optB88-vdW predicts that hexagonal PdLa$_{2}$As$_{2}$ (P6$_{3}$/mmc) (+3% isotropic strain within the (0001) plane) has a density of states within about 0.2 eV of the Fermi level of 0.115 states/eV per atom. r2SCAN predicts that tetragonal Sn$_{2}$Nb$_{5}$V (P-4m2) (-0.8% isotropic strain within the (100) plane) (remark: doubtful: the cells may differ in a second way, such as a distortion that only some of them made, so their differences needn't come from the stated change) has a density of states within about 0.2 eV of the Fermi level of 1.265 states/eV per atom, an energy relative to the unstrained cell of -1.674 meV/atom and a mean in-plane stress, positive in tension of -0.604 GPa. vdW-DF2 gives rhombohedral Ni$_{3}$Ca$_{2}$As (R-3m) a density of states within about 0.2 eV of the Fermi level of 0.604 states/eV per atom. r2SCAN gives tetragonal Ta$_{4}$N$_{5}$ (I4/m) a density of states within about 0.2 eV of the Fermi level of 0.163 states/eV per atom. AM05 predicts that tetragonal Al$_{2}$CoPt$_{2}$FeMn$_{2}$ (P-4m2) has a density of states within about 0.2 eV of the Fermi level of 0.406 states/eV per atom, a spin polarisation near the Fermi level of 85.98 % and a largest spin moment on one atom of 3.153 μB. r2SCAN gives cubic Au$_{3}$Ge (Pm-3m) a density of states within about 0.2 eV of the Fermi level of 0.284 states/eV per atom, a mean Fermi velocity of 9.500 10⁵ m/s, a shear modulus (Hill average) of 2.75 GPa, a Young's modulus (Hill average) of 8.18 GPa, an energy relative to the Pmmn structure of 49.17 meV/atom and a Poisson's ratio (Hill average) of 0.489. PBEsol predicts that hexagonal GaNiTa (P-62m) has a density of states within about 0.2 eV of the Fermi level of 0.474 states/eV per atom. r2SCAN predicts that tetragonal Cd$_{4}$GeSTe$_{4}$ (I4mm) has a density of states within about 0.2 eV of the Fermi level of 0.213 states/eV per atom. GAM predicts that tetragonal TaZr$_{5}$Ge$_{4}$ (P4/m) (-1% isotropic strain within the (001) plane) (remark: doubtful: the k-mesh, or the interpolation on it, may be too coarse) has a density of states within about 0.2 eV of the Fermi level of 0.608 states/eV per atom. LDA predicts that hexagonal NiCo$_{3}$ (P-6m2) (+1% biaxial strain in (0001), no Poisson relaxation) has a density of states within about 0.2 eV of the Fermi level of 1.003 states/eV per atom, a mean Fermi velocity of 2.934 10⁵ m/s, a spin polarisation near the Fermi level of -62.58 %, a largest spin moment on one atom of 1.542 μB, an energy relative to the unstrained cell of 3.664 meV/atom and a mean in-plane stress, positive in tension of 5.588 GPa. rev-vdW-DF2 predicts that Bi3Se4 (R-3m) (+2% uniaxial strain along [0001]) has a density of states within about 0.2 eV of the Fermi level of 0.423 states/eV per atom, an energy relative to the unstrained cell of 0.723 meV/atom and a uniaxial stress, positive in tension of 0.390 GPa. PBEsol+SOC predicts that MgNbCu2 (Fm-3m) has a density of states within about 0.2 eV of the Fermi level of 0.556 states/eV per atom.